Calculated properties

Calculations on RhH(CO)₃ + N₂H₄ → RhH(NH₂)₂(CO)₃ (gas phase, oxidative addition) with ωB97X-D3(BJ) yield a product N-N distance (bond broken in the reaction) of 2.80 angstrom, a Mayer BO of the ruptured N-N bond at the product geometry of 0.00, an interatomic distance R(Rh-N) of the newly created bond in the product of 2.05 angstrom and a Hirshfeld charge on Rh in the product of 0.36 e.